Simulation summary

Crystal  Space group  Method  Remark  top zone-centre optical mode [1/cm]
HfNbF₆  Fm-3m, no. 225  GGA-PBEsol  doubtful: the cells may be in different spin or electronic states, so their differences needn't come from the stated change; without LO-TO splitting  538